Task: estimate the HSE06 result for the (10-10) surface of Li2TlAsI6 (R-3) (8.3 Å film).
Answer: computed energy gap 2.19 eV

Q: What does HSE03+SOC give for the (010) surface plane of Ag3F2Se (No. 71) (7.7 Å film)?
A: The computed energy gap is 0.00 eV.